Computed values

Formula; Space group; Case; Functional; Remark; Result
diamond cubic Si; Fd-3m; C on Si's site next to Te on Si's site, charge +1, C3v symmetry; PBEsol at r²SCAN's lattice; -; mean distance from C to 3 Si neighbours (for the defect's C, 64-site cell, one k-point) 1.910 Å
beta-silicon nitride; -; C on the N site paired with O on the N site, Cs-symmetric defect, net charge 0; PBEsol at r²SCAN's lattice; -; "mean distance from C to 3 Si neighbours (for the defect's C) 1.745 Å; mean distance from O to 2 Si neighbours (for the defect's O) 1.763 Å"
quartz (silica); P3_221; C on the O site paired with the Li interstitial, charge state 0, C1 symmetry; HSE06 at r²SCAN's lattice; further local modes may be missing; mean distance from C to 3 Si neighbours (for the defect's C) 1.840 Å
Si2N2O; Cmc21; C on N's site, charge +1, C1 symmetry; RPBE at r²SCAN's lattice; -; mean distance from C to 3 Si neighbours (for the defect's C) 1.836 Å